Computed values

[HSE06 + transition-state theory with a kT/h prefactor] an O vacancy near the interface of Si4O5N2 on Si(001), 0.3 Å into the amorphous Si4O5N2 from interface 1, total charge 0, reaction: Si-Si + H2 → Si-H + H-Si (remark: one path at one site in one model; not checked against measurements): log10 k_f (k_f in s⁻¹, ZPE-corrected) at 125 °C = -5.1, log10 k_f (k_f in s⁻¹, ZPE-corrected) at 400 °C = 2.5, log10 of the ZPE-corrected reverse rate constant in s⁻¹ at 125 °C = -14.8, log10 of the ZPE-corrected reverse rate constant in s⁻¹ at 400 °C = -3.2
[HSE06 + transition-state theory with a kT/h prefactor] Ge_2O≡Ge dangling bond near the Ge(001)/HfO2 interface, 0.4 Å into the Ge from interface 2, the lower (001) face of Ge against HfO2, total charge +1, reaction: Ge-H + H on an anion → bare Ge + H2 (remark: one path at one site in one model; the bonds that change differ from those named; may include a change elsewhere in the stack; not checked against measurements): log10 k_f (k_f in s⁻¹, ZPE-corrected) at 125 °C = -15.6, log10 k_f (k_f in s⁻¹, ZPE-corrected) at 400 °C = -3.7
[r²SCAN+rVV10 + transition-state theory with a kT/h prefactor] an S vacancy near the interface of amorphous HfO2 on monolayer MoS2, 1.5 Å into the monolayer MoS2 from interface 1, total charge 0, reaction: the S vacancy + H2 → 2 H on its cations (remark: one path at one site in one model; a lower spin state wasn't relaxed; not checked against measurements): log10 k_f (k_f in s⁻¹, ZPE-corrected) at 125 °C = 7.3, log10 k_f (k_f in s⁻¹, ZPE-corrected) at 400 °C = 9.8, log10 of the ZPE-corrected reverse rate constant in s⁻¹ at 125 °C = 2.1, log10 of the ZPE-corrected reverse rate constant in s⁻¹ at 400 °C = 6.8
[RPBE + transition-state theory with a kT/h prefactor] Si_2O≡Si dangling bond near the Si(001)/SiO2 interface, 1.2 Å into the Si from interface 1, total charge 0, reaction: Si-H → bare Si + H in a nearby bond (remark: one path at one site in one model; the same calculation in HSE06 missed its lab check): log10 k_f (k_f in s⁻¹, ZPE-corrected) at 125 °C = -20.2, log10 k_f (k_f in s⁻¹, ZPE-corrected) at 400 °C = -6.4, log10 of the ZPE-corrected reverse rate constant in s⁻¹ at 125 °C = 7.8, log10 of the ZPE-corrected reverse rate constant in s⁻¹ at 400 °C = 10.1
[LC-ωPBE + transition-state theory with a kT/h prefactor] C₃-back-bonded Si dangling bond near the polar-face interfaces of nitrided SiO2 with 4H-SiC, 0.7 Å into the 4H-SiC from interface 1, the Si face, (0001), of 4H-SiC against nitrided SiO2, total charge 0, reaction: Si• + H2 → Si-H + H (remark: one path at one site in one model; the same calculation in HSE06 missed its lab check): log10 k_f (k_f in s⁻¹, ZPE-corrected) at 125 °C = 6.9, log10 k_f (k_f in s⁻¹, ZPE-corrected) at 400 °C = 9.6
[HISS + transition-state theory with a kT/h prefactor] an O vacancy near the interface of amorphous Al2O3 on amorphous In3GaZn2O8, 1.3 Å into the amorphous In3GaZn2O8 from interface 1, total charge +2, reaction: H in the O vacancy + H on a nearby anion → the vacancy + H2 (remark: one path at one site in one model; not checked against measurements): log10 k_f (k_f in s⁻¹, ZPE-corrected) at 125 °C = -2.4, log10 k_f (k_f in s⁻¹, ZPE-corrected) at 400 °C = 4.1, log10 of the ZPE-corrected reverse rate constant in s⁻¹ at 125 °C = 6.2, log10 of the ZPE-corrected reverse rate constant in s⁻¹ at 400 °C = 9.2
[HSE06 + transition-state theory with a kT/h prefactor] regular Si-O bond near the a-SiO2/a-InGaZnO4 interface, 0.4 Å into the amorphous InGaZnO4 from interface 1, total charge 0, reaction: among the atoms of Si-O + a free H atom, a step that breaks In-O, In-O and Zn-O and forms In-O, Zn-O, Zn-O and O-H (remark: one path at one site in one model; a more direct path may be much lower; not checked against measurements): log10 k_f (k_f in s⁻¹, ZPE-corrected) at 125 °C = 9.9, log10 k_f (k_f in s⁻¹, ZPE-corrected) at 400 °C = 11.4
[HISS + transition-state theory with a kT/h prefactor] dangling bond on an N atom bonded to two Si, near the Si3N4–Si(001) interface, 1.6 Å into the amorphous Si3N4 from interface 2, total charge 0, reaction: N• + H2 → N-H + H (remark: one path at one site in one model; the bonds that change differ from those named; the released atom ends up bonded, not free; a carrier stays in the bands, so the reacting atoms have another charge; not checked against measurements): log10 k_f (k_f in s⁻¹, ZPE-corrected) at 125 °C = 8.7, log10 k_f (k_f in s⁻¹, ZPE-corrected) at 400 °C = 10.7, log10 of the ZPE-corrected reverse rate constant in s⁻¹ at 125 °C = 6.2, log10 of the ZPE-corrected reverse rate constant in s⁻¹ at 400 °C = 9.2
[r²SCAN + transition-state theory with a kT/h prefactor] Si dangling bond with mixed Ge/O/Si backbonding near the interface of a HfO2/SiO2 stack on Si0.5Ge0.5(001) pseudomorphic to Si, 0.7 Å into the Si0.5Ge0.5 from interface 1, the upper (001) face of Si0.5Ge0.5 against SiO2, total charge 0, reaction: Si• + H2O → Si-OH + H (remark: one path at one site in one model; the released atom ends up bonded, not free; not checked against measurements): log10 k_f (k_f in s⁻¹, ZPE-corrected) at 125 °C = -11.7, log10 k_f (k_f in s⁻¹, ZPE-corrected) at 400 °C = -1.4
[HISS + transition-state theory with a kT/h prefactor] O vacancy in the vicinity of the a-InGaZnO4/a-Al2O3 interface, 6.4 Å into the amorphous InGaZnO4 from interface 1, total charge 0, reaction: the O vacancy + H2 → 2 H on its cations (remark: one path at one site in one model; an end point may not be fully relaxed; more than one step, with one saddle converged; not checked against measurements): log10 k_f (k_f in s⁻¹, ZPE-corrected) at 125 °C = -7.7, log10 k_f (k_f in s⁻¹, ZPE-corrected) at 400 °C = 1.0, log10 of the ZPE-corrected reverse rate constant in s⁻¹ at 125 °C = -3.2, log10 of the ZPE-corrected reverse rate constant in s⁻¹ at 400 °C = 3.6
[HSE06 + transition-state theory with a kT/h prefactor] a Si dangling bond (backed by three Si) near the interface of SiO2 on Si0.75Ge0.25(001) strained to Si, 0.8 Å into the Si0.75Ge0.25 from interface 2, total charge 0, reaction: Si-H + H′2 → Si-H′ + HH′ (remark: one path at one site in one model; this method missed its lab check): log10 k_f (k_f in s⁻¹, ZPE-corrected) at 125 °C = -17.8, log10 k_f (k_f in s⁻¹, ZPE-corrected) at 400 °C = -5.0, log10 of the ZPE-corrected reverse rate constant in s⁻¹ at 125 °C = -17.8, log10 of the ZPE-corrected reverse rate constant in s⁻¹ at 400 °C = -5.0
[HSE06 + transition-state theory with a kT/h prefactor] O vacancy in the vicinity of the a-In3GaZn2O8/a-HfO2 interface, 1.2 Å into the amorphous HfO2 from interface 2, total charge +1, reaction: H in the O vacancy → the vacancy + H on a nearby anion (remark: one path at one site in one model; not checked against measurements): log10 k_f (k_f in s⁻¹, ZPE-corrected) at 125 °C = -8.7, log10 k_f (k_f in s⁻¹, ZPE-corrected) at 400 °C = 0.3